crystal  symmetry  case  method  result
Sr₂ZnTe₂F₂  P4̄m2  +3.6% equibiaxial strain in (100)  r²SCAN  static ε_r 14
Ti2ZnGa  P4/mmm  -  r²SCAN  density of states within about 0.2 eV of the Fermi energy 0.835 states/eV per atom; mean magnitude of the group velocity on the Fermi surface 2.888 10⁵ m/s
NbRh2Zn  P4/mmm  -  r²SCAN  basal-plane ρλ 6.669 10⁻¹⁶ Ω m²; ρλ along the c-axis 6.964 10⁻¹⁶ Ω m²
KLiTa₂O₆  Pmm2  -  PBEsol  Voigt–Reuss–Hill shear modulus 94.46 GPa; E_Hill 240.3 GPa; Poisson's ratio (Hill) 0.272; longitudinal acoustic velocity (polycrystalline average) 6.728 km/s; transverse wave speed c_T in a polycrystalline solid 3.765 km/s